{"compound": "GeInS₃", "space_group": "C2/m", "method": "MACE-MPA-0+D3(BJ) (machine-learned potential)", "Voigt–Reuss–Hill shear modulus [GPa]": 15.66, "Hill-averaged Young's modulus [GPa]": 40.66, "Hill-averaged Poisson ratio": 0.299}
{"compound": "Al₃Pt₂Sr₂", "space_group": "C2/m", "method": "PET-MAD-S 1.6 (machine-learned potential)", "Voigt–Reuss–Hill shear modulus [GPa]": 39.78, "Hill-averaged Young's modulus [GPa]": 100.2, "Hill-averaged Poisson ratio": 0.260, "polycrystalline longitudinal elastic wave velocity v_l [km s⁻¹]": 4.225, "polycrystalline shear wave velocity [km s⁻¹]": 2.407, "Debye characteristic temperature from elastic data [K]": 282.8}
{"compound": "rutile titanium dioxide", "experiment": "shear modulus = 115 GPa (rutile, isotropic average), Young's modulus = 293 GPa (rutile, isotropic average), C11 = 273 GPa (rutile, single crystal, 293 K), C12 = 176 GPa (rutile, single crystal, 293 K), C13 = 149.6 GPa (rutile, single crystal, 298 K, adiabatic), C33 = 480 GPa (rutile, 298 K)", "method": "MACE-MPA-0 (machine-learned potential)", "Voigt–Reuss–Hill shear modulus [GPa]": 103.6, "Hill-averaged Young's modulus [GPa]": 264.8, "elastic modulus C11 [GPa]": 248.1, "elastic modulus C12 [GPa]": 166.8, "elastic modulus C13 [GPa]": 139.0, "elastic modulus C33 [GPa]": 436.9}
{"compound": "ordered In₀.₈₇₅Ga₀.₁₂₅Se", "space_group": "Cm", "method": "MACE-MPA-0+D3(BJ) (machine-learned potential)", "Voigt–Reuss–Hill shear modulus [GPa]": 15.34, "Hill-averaged Young's modulus [GPa]": 38.89, "Hill-averaged Poisson ratio": 0.267}
{"compound": "Ag₂Al₆AsP₃Te₄", "space_group": "Fmm2", "method": "PET-OMat-S (machine-learned potential)", "Voigt–Reuss–Hill shear modulus [GPa]": 23.26, "Hill-averaged Young's modulus [GPa]": 61.34, "highest Γ-point phonon frequency of the simulation cell [cm⁻¹]": 399.8, "mixing enthalpy with respect to P4̄m2 AgAl₃As₂Te₂ and P4̄m2 AgAl₃P₂Te₂ [meV per atom]": 0.773, "Hill-averaged Poisson ratio": 0.319, "polycrystalline longitudinal elastic wave velocity v_l [km s⁻¹]": 4.557}
{"compound": "AsPSrTl₂", "space_group": "P1", "method": "PET-OMAD-S (machine-learned potential)", "Voigt–Reuss–Hill shear modulus [GPa]": 24.42, "Hill-averaged Young's modulus [GPa]": 61.45, "highest Γ-point phonon frequency of the simulation cell [cm⁻¹]": 255.7, "mixing enthalpy with respect to R3̄m SrTl₂As₂ and R3̄m SrTl₂P₂ [meV per atom]": 1.310, "Hill-averaged Poisson ratio": 0.258, "polycrystalline longitudinal elastic wave velocity v_l [km s⁻¹]": 3.254}
{"compound": "Al₁₂AuPtSr₂", "space_group": "I4/mmm", "method": "PET-MAD-S 1.6 (machine-learned potential)", "Voigt–Reuss–Hill shear modulus [GPa]": 47.31, "Hill-averaged Young's modulus [GPa]": 118.0, "highest Γ-point phonon frequency of the simulation cell [cm⁻¹]": 406.1, "mixing enthalpy with respect to P4/mmm SrPtAl₆ and P4/mmm SrAuAl₆ [meV per atom]": -4.977, "Hill-averaged Poisson ratio": 0.247, "polycrystalline longitudinal elastic wave velocity v_l [km s⁻¹]": 5.546}
{"compound": "Co3Cu", "space_group": "Pmmn", "method": "EAM (force field)", "Voigt–Reuss–Hill shear modulus [GPa]": 65.18, "Hill-averaged Young's modulus [GPa]": 173.6, "highest Γ-point phonon frequency of the simulation cell [cm⁻¹]": 310.1, "Hill-averaged Poisson ratio": 0.332, "polycrystalline longitudinal elastic wave velocity v_l [km s⁻¹]": 5.410, "polycrystalline shear wave velocity [km s⁻¹]": 2.714}
{"compound": "Ca₃Ge₂Ni₇", "space_group": "R3̄m", "method": "MACE-MPA-0 (machine-learned potential)", "Voigt–Reuss–Hill shear modulus [GPa]": 43.58, "Hill-averaged Young's modulus [GPa]": 111.5, "elastic modulus C11 [GPa]": 133.9, "elastic modulus C12 [GPa]": 49.00, "elastic modulus C13 [GPa]": 56.66, "elastic modulus C33 [GPa]": 174.4}
{"compound": "As₄Sc₅Se", "space_group": "Immm", "method": "MACE-MPA-0 (machine-learned potential)", "Voigt–Reuss–Hill shear modulus [GPa]": 58.41, "Hill-averaged Young's modulus [GPa]": 140.9, "Hill-averaged Poisson ratio": 0.206, "polycrystalline longitudinal elastic wave velocity v_l [km s⁻¹]": 5.700, "polycrystalline shear wave velocity [km s⁻¹]": 3.467, "Debye characteristic temperature from elastic data [K]": 415.8}
{"compound": "In₂Mg₂SrZn₂", "space_group": "R3̄m", "method": "PET-MAD-S 1.6 (machine-learned potential)", "Voigt–Reuss–Hill shear modulus [GPa]": 35.07, "Hill-averaged Young's modulus [GPa]": 83.41, "elastic modulus C11 [GPa]": 107.9, "elastic modulus C12 [GPa]": 27.51, "elastic modulus C13 [GPa]": 15.52, "elastic modulus C33 [GPa]": 77.40}
{"compound": "K2InCl3", "space_group": "Immm", "method": "r2SCAN", "Voigt–Reuss–Hill shear modulus [GPa]": 8.26, "Hill-averaged Young's modulus [GPa]": 21.77, "Hill-averaged Poisson ratio": 0.318, "polycrystalline longitudinal elastic wave velocity v_l [km s⁻¹]": 3.440, "polycrystalline shear wave velocity [km s⁻¹]": 1.777, "Debye characteristic temperature from elastic data [K]": 187.2}
{"compound": "Bi₄MgO₈", "space_group": "P1̄", "method": "PBEsol", "Voigt–Reuss–Hill shear modulus [GPa]": 41.79, "Hill-averaged Young's modulus [GPa]": 108.1, "Hill-averaged Poisson ratio": 0.293}
{"compound": "BeCd₄Se₅", "space_group": "I4̄", "method": "PET-OMAD-S+D3(BJ) (machine-learned potential)", "Voigt–Reuss–Hill shear modulus [GPa]": 18.68, "Hill-averaged Young's modulus [GPa]": 50.75, "elastic modulus C11 [GPa]": 79.18, "elastic modulus C12 [GPa]": 46.25, "elastic modulus C13 [GPa]": 52.62, "elastic modulus C33 [GPa]": 76.28}
{"compound": "ordered Mg₀.₅Cd₀.₅S₀.₅Te₀.₂₅Se₀.₂₅", "space_group": "Pm", "method": "MACE-MPA-0 (machine-learned potential)", "Voigt–Reuss–Hill shear modulus [GPa]": 15.28, "Hill-averaged Young's modulus [GPa]": 41.05, "highest Γ-point phonon frequency of the simulation cell [cm⁻¹]": 321.5, "mixing enthalpy with respect to Pmc21 MgCdSSe and Pmc21 MgCdSTe [meV per atom]": 10.12, "Hill-averaged Poisson ratio": 0.343, "polycrystalline longitudinal elastic wave velocity v_l [km s⁻¹]": 4.011}
{"compound": "ordered Hf₂Ge₀.₅Si₀.₅", "space_group": "P4/mcc", "method": "PBEsol", "Voigt–Reuss–Hill shear modulus [GPa]": 101.2, "Hill-averaged Young's modulus [GPa]": 246.4, "elastic modulus C11 [GPa]": 259.2, "elastic modulus C12 [GPa]": 93.04, "elastic modulus C13 [GPa]": 80.55, "elastic modulus C33 [GPa]": 281.3}